Computed values

* reactant adduct in the vapor-phase ligand-exchange step ReCl₅ + SiH₂Cl₂ → ReHCl₄ + SiHCl₃, spin multiplicity 3: ωB97X-D3(BJ) S_rel (298 K, 1 bar, separated reactants as zero) -136.1 J/(mol K), Hirshfeld charge of the first reactant fragment 0.08 e, N_α − N_β on the first reactant fragment 1.99
* HfO₂ (amorphous) on MoS₂ (monolayer), O atom (bonded to 3 Hf at 2.02 to 2.25 Å; 1.9 Å from the defect's centre; 4.9 Å into the amorphous HfO2 from the interface) at an O vacancy (charge +2; 5.1 Å into the amorphous HfO2 from the interface) in a stack: HSE06 ΔSCF on HSE06+D3(BJ) geometries (remark: atoms' shifts narrowly missed their lab check; one small model of the interface; includes a wider rearrangement of the stack) O 1s chemical shift from the average binding energy in the bulk-like region of the amorphous HfO₂ in the absence of the defect 0.96 eV
* amorphous InGaO_x (In/Ga = 1/2), Ga atom (bonded to 4 O at 1.83 to 1.88 Å), pristine, quenched model 8: r2SCAN with semicore states (remark: such values missed their lab check; a learned potential made the glass) nuclear quadrupole coupling constant C_Q of ⁷¹Ga -13.5 MHz
* Na on Ru's site in amorphous Ru70Ta30, mean over sites: RPBE on r2SCAN geometries (remark: not checked against measurements; a learned potential made the glass) substitution energy with bulk Na and bulk Ru as reference states 2.80 eV
* isolated Pd(ads) at step B (triangular microfacet) of Au(111): transition-state theory on PBEsol with r2SCAN+rVV10's prefactor (remark: the same calculation in r2SCAN+rVV10 missed its lab check on barriers; only a scale, as the barrier is under 3 kT) k_terrace per path for hopping (T = 250 °C) 2.2e+11 s⁻¹, k_terrace per path for hopping (T = 400 °C) 3.7e+11 s⁻¹
* amorphous SiO₂ (4.1 OH/nm²), etch step (*O)3Si(OH) + HF(g) + NH3(g) → (*O)3SiF + H2O(g) + NH3(g) (HF replacing OH, with NH3 as the proton's relay), Si site with initial Si–O bond lengths of 1.59, 1.61, 1.64 and 1.65 Å, cell area 1.45 nm²: rev-vdW-DF2//r2SCAN+rVV10 (remark: not checked against measurements; a proton is already shared or passed in the adsorbed state; one patch of a glass that a learned potential made; one site of one small amorphous model; the surface is metastable, as it has a lower form) coadsorption energy of the two molecules before reaction (negative = bound) -1.81 eV
* OH–Si(111) with one OH on every atop site, band of the bend of OH bonded to Si (mixed with the Si-O stretch of OH bonded to Si; motion of the slab's own bonds; 5 modes per cell) at the reacting site after the step O-H* + HfCl4 → O-HfCl3* + HCl, in-plane cell area of 1.2 nm²: rev-vdW-DF2 (remark: not checked against measurements; an idealized termination; the product may have lower forms) IR band intensity per simulation cell (electric field along the surface normal) 27 km/mol
* Ga at the As site near the cation-terminated In₀.₅Ga₀.₅As(001) interface with Al₂O₃ on top, 4.7 Å into the In0.5Ga0.5As from interface 2, the lower cation-terminated (001) face of In0.5Ga0.5As against Al2O3, at a site bonded to 2 Ga + 2 In, Fermi level at the VBM of In0.5Ga0.5As, against α-Ga and grey As: HSE06 hybrid DFT (remark: one site in one model; not converged with the cell's size; a hybrid's energy for a metal is a doubtful reference; not checked against measurements) ΔH_f (q = +2) 2.47 eV, ΔH_f (q = 0) 2.21 eV